Computed values

crystal, case, method, remark, "activation energy of the defect's diffusivity (charge +1, 100 to 400 °C) [eV]", "log10 of the diffusivity's Arrhenius prefactor in cm²/s (charge +1, 100 to 400 °C)"
"H interstitial defect in amorphous InGaZnO4, cooling rate = 270 K/ps", model 3 (168 atoms/cell), HSE06 (relaxed in HSE06) + transition-state theory with r2SCAN prefactors, "a learned potential made the glass; the activation energy is too high, to judge by measurements", 1.58, -1.1